Computed values

## SrMg2Ag4, (100) film, about 11 Å thick (on the ordered crystal's own axes), with Au for the outermost Ag
DFT-PBEsol results
remark: doubtful
density of states within about 0.2 eV of the Fermi level: 0.451 states/eV per atom

## tetragonal ScAu4(001) in I4/m, 4.0 Å thick layer
r²SCAN+SOC results
density of states within about 0.2 eV of the Fermi level: 0.480 states/eV per atom

## tetragonal MgPd8(110) in I4/mmm, 11.7 Å thick layer
DFT-r2SCAN results
density of states within about 0.2 eV of the Fermi level: 1.189 states/eV per atom

## hexagonal Ba4PdCuZn2 in P-6m2
vdW-DF3-opt1 results
density of states within about 0.2 eV of the Fermi level: 0.832 states/eV per atom

## trigonal Ti3Pd4In2(10-10) in P-3m1, 7.7 Å thick layer
DFT-PBEsol results
density of states within about 0.2 eV of the Fermi level: 0.826 states/eV per atom
spin polarisation near the Fermi level: 0.92 %
largest spin moment on one atom: 0.554 μB

## TiRhSi, thin film exposing the (100) face, approximately 12 Å thick, with Ta on the outermost Ti sites
BEEF-vdW results
density of states within about 0.2 eV of the Fermi level: 0.679 states/eV per atom

## orthorhombic Rh2B(010) in Pnma, 5.7 Å thick layer
r²SCAN+D3(BJ) results
density of states within about 0.2 eV of the Fermi level: 1.002 states/eV per atom

## CaCuIn2 in Cmcm, (010) surface, 10.6 Å film
DFT-PBEsol results
density of states within about 0.2 eV of the Fermi level: 0.369 states/eV per atom

## tetragonal ordered Zr0.5Ti1.5Ge in I4mm
BEEF-vdW results
density of states within about 0.2 eV of the Fermi level: 1.002 states/eV per atom

## Ti3In3Al2, (10-10) film, about 13 Å thick (on the ordered crystal's own axes), with Sn for the outermost Al
DFT-r2SCAN results
density of states within about 0.2 eV of the Fermi level: 0.626 states/eV per atom

## tetragonal MgZr2Ir3(110) in P4/mmm, 9.3 Å thick layer
r²SCAN+SOC results
density of states within about 0.2 eV of the Fermi level: 0.362 states/eV per atom

## tetragonal CoCu8(001) in I4/mmm, 5.3 Å thick layer
DFT-HSE06 results
remark: doubtful
density of states within about 0.2 eV of the Fermi level: 0.331 states/eV per atom